First-principles data

hexagonal MoTiSe4 (P-6m2) by LDA (remark: doubtful: it includes the strain energy of another functional's geometry) -> heat of formation -0.84 eV atom⁻¹